{"compound": "antiperovskite Y3TlC", "method": "r²SCAN", "mean Bader charge on yttrium atoms [e]": 1.62, "mean Bader charge on thallium atoms [e]": -2.46, "mean Bader charge on carbon atoms [e]": -2.41}
{"compound": "TlPdUSe3", "space_group": "Cmcm", "method": "r²SCAN+rVV10", "mean Bader charge on thallium atoms [e]": 0.56, "mean Bader charge on palladium atoms [e]": -0.10, "mean Bader charge on uranium atoms [e]": 1.92, "mean Bader charge on selenium atoms [e]": -0.79}
{"compound": "AuAs", "space_group": "P4_2/mmc", "method": "r²SCAN", "mean Bader charge on gold atoms [e]": -0.18, "mean Bader charge on arsenic atoms [e]": 0.18}
{"compound": "TlSb3F18", "space_group": "P-3", "method": "r²SCAN+rVV10", "mean Bader charge on thallium atoms [e]": 2.06, "mean Bader charge on antimony atoms [e]": 3.39, "mean Bader charge on fluorine atoms [e]": -0.68}